First-principles data

Q: What does TASK give for a missing oxygen atom with 2 added hydrogen atoms near the GaN(0001)/Al2O3 interface (a-Al2O3/GaN(0001) Ga-face, interface 1, 4.8 Å into the a-Al2O3) (remark: one site in one model; one charge is only metastable; the passivant doesn't stay bonded at the defect; the same calculation in HSE06 missed its lab check)?
A: The E(+3/+2) − EV, with EV of GaN is -1.29 eV.

Task: estimate the TASK result for an N vacancy with added 2 F near the interface of SiO2 on the polar faces of GaN (1.3 Å into the GaN from interface 1, the Ga face, (0001), of GaN against SiO2) (remark: one site in one model; the same calculation in HSE06 missed its lab check).
Answer: E(+1/-1) − EV, with EV of GaN 2.26 eV

Q: What does HISS give for an N vacancy with added 2 F near the interface of Si3N4 on the polar faces of GaN (1.4 Å into the amorphous Si3N4 from interface 2, the N face, (000-1), of GaN against Si3N4) (remark: one site in one model; a metastable level in HSE06; the same calculation in HSE06 missed its lab check)?
A: The E(+1/0) − EV, with EV of GaN is 3.24 eV and the E(0/-1) − EV, with EV of GaN is 1.69 eV.

Q: What does TASK give for V_N near the Al2SiO5/GaN(0001) interface (interface 2: N-polar GaN(000-1) against Al2SiO5, site 6.1 Å into GaN with 4 Ga neighbours) (remark: one site in one model; a metastable level in HSE06; the same calculation in HSE06 missed its lab check)?
A: The E(+2/+1) − EV, with EV of GaN is 0.20 eV, the E(+1/0) − EV, with EV of GaN is 2.92 eV and the E(0/-1) − EV, with EV of GaN is 2.76 eV.

Task: estimate the TASK result for V_Al near the interface of coherently strained Al0.5Ga0.5N on GaN(0001) (6.0 Å into the Al0.5Ga0.5N from interface 2, the N-face (000-1) of GaN against Al0.5Ga0.5N, site bonded to 4 N) (remark: one site in one model; the same calculation in HSE06 missed its lab check).
Answer: E(0/-1) − EV, with EV of GaN 0.66 eV, E(-1/-2) − EV, with EV of GaN 1.13 eV and E(-2/-3) − EV, with EV of GaN 1.41 eV

Q: What does HISS give for a Ga vacancy near the interface between HfO2 and GaN(0001) (interface 1: Ga-polar GaN(0001) against HfO2, site 3.5 Å into GaN with 4 N neighbours) (remark: one site in one model; a metastable level in HSE06; the defect moves or rebonds away from this site; includes a wider rearrangement of the stack; the same calculation in HSE06 missed its lab check)?
A: The E(+2/+1) − EV, with EV of GaN is 2.61 eV and the E(+2/-1) − EV, with EV of GaN is 1.96 eV.